Crystal	Space group	Case	Theory	Remark	Result
wurtzite aluminium nitride	-	(Si(Al) + O(N)) complex, charge +1, spin 1/2, about Cs symmetry, nucleus: N with 1 Si at 1.78 Å and 3 Al at 1.91 to 1.95 Å, 1.78 Å from the atom with the most spin	HSE	this charge is never the stable one	¹⁴N isotropic hyperfine coupling constant 28.9 MHz; ¹⁴N anisotropic hyperfine constant b (A∥ = a + 2b) 3.68 MHz; ¹⁴N quadrupole coupling constant e²qQ/h 0.95 MHz; quadrupole asymmetry parameter 0.19; integrated spin magnetization in the atom's Voronoi volume 0.079 electrons; atomic s spin population ρs (PAW sphere) 0.010 electrons
wurtzite GaN	P63mc	Fe on Ga's site next to interstitial N, charge 0, spin 2, about Cs symmetry, nucleus: N with 1 N at 1.31 Å, 1 Fe at 1.77 Å and 1 Ga at 1.86 Å, part of the defect, 1.77 Å from the atom with the most spin	PBEsol on HSE06 geometries	-	¹⁴N isotropic hyperfine coupling constant 1.73 MHz; ¹⁴N anisotropic hyperfine constant b (A∥ = a + 2b) 4.47 MHz; ¹⁴N quadrupole coupling constant e²qQ/h -2.94 MHz; integrated spin magnetization in the atom's Voronoi volume 0.287 electrons
beta-trisilicon tetranitride	-	(O(i) + Hf(Si)) complex, charge -1, spin 1/2, about C1 symmetry, nucleus: N with 2 Si at 1.68 to 1.69 Å and 1 Hf at 2.02 Å, 2.63 Å from the atom with the most spin	r2SCAN on HSE06 geometries	this charge is never the stable one; in a test radical the isotropic part was over 25% off the all-electron value	¹⁴N isotropic hyperfine coupling constant 0.96 MHz; ¹⁴N anisotropic hyperfine constant b (A∥ = a + 2b) 0.73 MHz
BN	F-43m	Cu on B's site, charge 0, spin 1, about C2v symmetry, nucleus: N with 3 B at 1.53 to 1.54 Å and 1 Cu at 1.82 Å, 1.82 Å from the atom with the most spin, mean of 2 alike	HSE	-	¹⁴N isotropic hyperfine coupling constant 11.8 MHz; ¹⁴N anisotropic hyperfine constant b (A∥ = a + 2b) 9.09 MHz; ¹⁴N quadrupole coupling constant e²qQ/h 0.89 MHz; quadrupole asymmetry parameter 0.26; integrated spin magnetization in the atom's Voronoi volume 0.316 electrons; atomic s spin population ρs (PAW sphere) 0.012 electrons